First-principles data

orthorhombic Mg2CdZn2S5 (space group Imm2, orthorhombic) / DFT (r2SCAN) / theoretical density: 3.430 g/cm3 / average nearest-neighbour interatomic distance: 2.406 Å / a-axis lattice constant: 3.941 Å / unit-cell edge length b: 3.944 Å / cell parameter along the c axis: 28.16 Å / average distance from the S site to its 4 nearest neighbors: 2.424 Å
In4Bi3Sb (space group P-43m) / DFT (LDA) / polycrystalline shear modulus in the Voigt-Reuss-Hill approximation: 15.59 GPa / Young's modulus (Voigt–Reuss–Hill average): 41.48 GPa / elastic stiffness constant C11: 54.99 GPa / elastic stiffness constant C12: 33.80 GPa / elastic stiffness constant C44: 20.18 GPa / ν_VRH: 0.331